Calculated properties

Task: estimate the harmonic transition-state theory on r²SCAN+rVV10//rev-vdW-DF2 result for the reaction Rh(C2H4)2* → Rh(C2H4)* + C2H4* on Rh(100) (remark: the same calculation in rev-vdW-DF2 missed its lab check on barriers).
Answer: log10 of the rate constant of the forward reaction in s⁻¹ at 200 °C 10.3, log10 of the rate constant of the forward reaction in s⁻¹ at 300 °C 10.8, log10 of the rate constant of the forward reaction in s⁻¹ at 400 °C 11.2 and base-10 logarithm of the per-site reverse rate constant in s⁻¹ at 300 °C and unit coverages 10.8

Task: estimate the r²SCAN on HSE06 geometries result for the (Liᵢ + Ca_Hf) complex in monoclinic hafnium oxide [P2₁/c, #14] (charge 0, spin 1/2, about C1 symmetry, nucleus: Hf with 7 O at 2.05 to 2.20 Å, 3.52 Å from the atom with the most spin) (remark: this charge is never the stable one).
Answer: Voronoi atomic spin population ρ -0.004 electrons

Q: What does HISS give for B on Ge's site in alpha-quartz GeO2 [P3121] (net spin 1 μB at charge 0 and 0 μB at charge -1) (remark: this method missed its lab check)?
A: The acceptor ionization energy (0/-) is 2.81 eV and the (0/-) CTL below the CBM is 4.10 eV.

Task: estimate the DD-RSH-CAM result for Ir_Ti in cubic strontium titanate (remark: a further charge may be stable).
Answer: max. stable charge state q 3 e and lowest stable charge state -1 e

Task: estimate the LAK on r²SCAN geometries result for an O atom (bonded to 2 In and 1 Ga; 2.18 Å from the defect) at an O vacancy with two H 3.5 and 4.1 Å away (charge 0; as two H on metals; the missing O was bonded to 1 In and 2 Ga; the metals nearest to the vacant site are Ga at 2.0 Å, In at 2.0 Å, Ga at 2.3 Å, In at 3.0 Å and In at 3.5 Å) in amorphous indium gallium oxide with an atomic In:Ga ratio of 1:2 (remark: such values missed their lab check; a learned potential made the glass).
Answer: ¹⁷O NMR quadrupolar coupling parameter C_Q 5.32 MHz

Task: estimate the r²SCAN+rVV10 result for (0001)-oriented wurtzite AlN between short-circuited (110)-oriented RhAl electrodes (8 cation planes thick, CsCl-type RhAl strained to fit the film, abrupt single-domain model, polarized from bottom to top, with one N vacancy in the outermost layer at the top interface, one per 83 Å², neutral cell, planes counted from the interface that the polarization points away from) (remark: not checked against measurements; the electrode is strained by up to 6.4%).
Answer: out-of-plane polar cation–anion displacement in cation layer 7 0.59 Å and out-of-plane polar cation–anion displacement in cation layer 8 0.64 Å

Q: What does PBEsol (partly with r²SCAN force constants) + T-matrix and Boltzmann transport give for Bᵢ in GaN (gallium nitride) (+1 charge state, 1 × 10²⁰ defects per cm³, excluding scattering by free carriers, isotropic average) (remark: the same calculation in r2SCAN missed its lab check on dopants that give free carriers; the defect's scattering is probably a little low)?
A: The κ_lat at 300 K with defect-induced IFC changes alone (defect mass set to zero) is 116 W m-1 K-1.

Q: What does r²SCAN give for an In atom (bonded to 5 O; 3.31 Å from the defect) at interstitial H (charge +1; as a hydroxyl; nearest metals In at 2.6 Å, In at 2.8 Å, In at 2.9 Å, In at 2.9 Å and In at 3.1 Å) in amorphous indium zinc oxide with an atomic In:Zn ratio of 5:1 (remark: not checked against measurements; a learned potential made the glass; without the cell's charged background, about 0.2 eV higher per unit of positive charge; with the core hole its sign may differ)?
A: The In 1s BE shift (initial state only) vs. mean In BE of the defect-free film is 0.04 eV and the initial-state In 1s core-level binding energy shift relative to the same atom in the defect-free structure is 0.06 eV.

Q: What does r²SCAN+rVV10 give for an N atom (in a molecule with no bond to the surface; bonded to 2 C and Ta; N-C 1.44 to 1.45 Å, N-Ta 2.04 Å; one of 4 alike) of intact adsorbed Ta(NMe2)5 on H/Si(100)-(2×1) (1 ML, one H per dimer atom) (surface coverage 0.85 nm⁻²)?
A: The height relative to the topmost heavy atom of the surface before adsorption is 4.2 Å.

Task: estimate the PBE0-D3(BJ)/SMD//B3LYP-D4 result for the aqueous cleavage of the In-As bond of In(OH)2(H2O)-AsH2 (a cluster model of InAs) by OH⁻ (no further explicit waters, etchant at 1 mol/L, hydrolysis) (remark: this method missed its lab check; the change with temperature is unreliable; the metal has fewer neighbors than in many solids, so may react far more easily than its film; the metal may hold too few waters; with so few waters the barrier may be far off; ωB97M-V's barriers on metals are below measured ones).
Answer: base-10 logarithm of the per-bond Eyring rate in s⁻¹ at 80 °C and an etchant concentration of 1 mol L⁻¹ -2.7

Q: What does ωB97M-V//r²SCAN+rVV10 give for Ti(OiPr)4 adsorbed on hydroxylated β-Ga2O3(010), with 5.8 terminal OH and 5.8 bridging OH per nm² (associative (non-dissociative) adsorption at 0.49 nm⁻²) (remark: not checked against measurements)?
A: The binding energy to the surface (negative if bound) is -1.99 eV.

Q: What does a mean-field microkinetic model on rev-vdW-DF2 (worse than guessing on published processes) give for thermal ALD of Ir on Ir(100) from Ir(EtCp)(cod), then O3 (doses: 10 Pa for 2 s then 100 Pa for 10 s, with 5 s purges, cod: 1,5-cyclooctadiene) (remark: this model missed its lab check; the model has no sink for the precursor's carbon, so any that stays limits growth; no sign that the precursor is stable; rests on which adsorbates are assumed to crowd each other; the precursor may go on decomposing, so the real window may end far lower; the film may be impure; near this end, the outcome rests on a by-product's vapour pressure, which is very unsure; near this end, etching may be this functional's error)?
A: The ALD window upper limit (scan range 50–400 °C) is 350 °C.

Task: estimate the r²SCAN+rVV10//rev-vdW-DF2 result for CH₂CHCH₂* → CH₂CHCH* + H* on N/Ti-terminated TiN(100) (remark: not checked against measurements).
Answer: ΔE of reaction with adsorbates at infinite separation 1.52 eV

Task: estimate the r²SCAN+rVV10//rev-vdW-DF2 result for N₂O* → N₂* + O* on Ru(0001) precovered with 1.3 cod nm⁻² (1.59 nm² cell, cod: 1,5-cyclooctadiene) (remark: not checked against measurements).
Answer: ΔE of reaction with adsorbates at infinite separation -2.79 eV

Task: estimate the r²SCAN+rVV10 result for SiF₄ adsorbed on an α-cristobalite SiO₂(101) slab carrying 4.9 F per nm² (associative (non-dissociative) adsorption at 0.61 nm⁻²).
Answer: surface deformation energy 0.00 eV, deformation energy of the adsorbate 0.00 eV, ΔE_int of the deformed adsorbate and slab -0.32 eV, nonlocal dispersion contribution to the adsorption energy -0.17 eV, zero-point energy change upon adsorption (ΔZPE) 0.01 eV and highest harmonic vibrational frequency of the adsorbate 1033 cm-1

Task: estimate the LAK with a full core hole on r²SCAN geometries result for an O atom (of a hydroxyl; neighbours Zn at 1.97 Å (which has 4 O), Zn at 2.07 Å (4 O), In at 2.34 Å (6 O); H at 0.993 Å; 0.99 Å from the defect) at interstitial H (charge +1; as a hydroxyl; nearest metals Zn at 2.3 Å, Zn at 2.4 Å, Zn at 2.5 Å, Zn at 2.6 Å and In at 2.8 Å) in amorphous In-Ga-Zn oxide (In:Ga:Zn = 1:3:6) (1 eV broadening, energy scale calibrated to ZnO's measured peak) (remark: such values missed their lab check; a learned potential made the glass; includes a lasting rearrangement of the glass).
Answer: O K-edge absorption threshold (taken at a cross-section of 0.25 Mb) 533.61 eV, center of gravity of the O K-edge absorption from 528 to 548 eV 539.49 eV, energy position of peak 1 of 3 in the O K-edge X-ray absorption near-edge structure 538.9 eV, photon energy of O K-edge absorption peak 2 of 3 544.3 eV and O K-edge XAS peak energy E_peak (3rd of 3) 546.9 eV

Task: estimate the HSE06 result for V_O + H near the interface of amorphous SiO₂ on beta-Ga₂O₃(-201) (depth 1.0 Å in β-Ga₂O₃ (from interface 1)) (remark: one site in one model; the passivant doesn't stay bonded at the defect; an unsure charge correction; its depth differs with its charge; not checked against measurements).
Answer: binding energy (positive if bound) relative to a free H atom (Fermi level at the VBM of β-Ga2O3) 5.58 eV and binding energy (positive if bound) relative to a free H atom (Fermi level at mid-gap of β-Ga2O3) 3.49 eV

Q: What does PBE0-D3(BJ)//ωB97X-D3(BJ) give for the gas-phase dissociative ionization e⁻ + YCp2H → YCp2 + H⁺ + 2 e⁻ (remark: not checked against measurements)?
A: The thermodynamic threshold energy at 0 K is 16.68 eV.

Q: What does HSE06 on r²SCAN geometries give for an O atom (bonded to 2 In and 1 Zn; 3.59 Å from the defect) at an O vacancy holding two H (charge +2; as one H on metal and a hydroxyl; the missing O was bonded to 2 In and 2 Zn; nearest metals In at 1.9 Å, Zn at 2.1 Å, Zn at 2.2 Å, In at 2.6 Å and Zn at 3.7 Å) in amorphous In-Ga-Zn oxide (In:Ga:Zn = 5:1:3) (remark: such values missed their lab check; a learned potential made the glass)?
A: The ¹⁷O NMR quadrupolar coupling parameter C_Q is 4.85 MHz.

Task: estimate the PBEsol result for diffusion of the interstitial B along the (101) twin boundary in C54 TiSi2 (with a the shortest axis and c the longest) (remark: not checked against measurements).
Answer: [010] migration barrier 1.96 eV, [-101] migration barrier 1.77 eV, lowest activation energy for migration along the boundary minus that in the bulk 0.02 eV and migration barrier in the easiest direction minus the bulk's, plus the segregation energy 0.22 eV

Task: estimate the rev-vdW-DF2 result for additional O adatom on Al/Co-terminated CoAl(110) already covered with 13.2 O per nm² (simulation cell of 0.91 nm² in the surface plane) (remark: this method missed its lab check on clean surfaces; the surface itself rearranges; the layer rearranges into a higher form than its reference, and a lower one may exist; an adsorbed state may be short-lived; may include a further rebuilding of the surface).
Answer: ΔEf [H₂O(g)/H₂(g) reference] 0.29 eV and adsorption energy relative to that on the clean surface (positive = destabilized) 1.06 eV

Task: estimate the r²SCAN result for Rh_Zn in MgZnO₂ [Pmc2₁, #26] (atomically ordered alloy).
Answer: distance between Rh and its nearest neighbor O in the 0 charge state 2.13 Å and Rh dopant offset from the lattice site at q = 0 0.06 Å

Q: What does PBEsol give for a random distribution of Re on the Cu sublattice of Cu (copper) [Fm-3m, #225] (12.0 defects per 100 lattice sites)?
A: The ρ_calc is 11.0 g/cm³ and the volume dilatation referred to a perfect lattice of as many sites (uncertain by no less than 0.5 percentage points) is 4.7 %.

Q: What does r²SCAN ΔSCF on r²SCAN+rVV10 geometries give for an N atom (in C4H12NSi; bonded to 2 C and Si) of the adsorbed product of the step Ge-H* + SiH2(NEt2)2 → Ge-SiH2(NEt2)* + HNEt2 on Ge(100)-(2×1), with one H on each dimer atom (coverage 0.78 per nm²) (remark: its lab check passed, but had no case like this; the product may have lower forms)?
A: The binding energy Eb of the nitrogen 1s level with respect to the vacuum level of the surface without adsorbates (calibrated to one measured line) is 402.83 eV.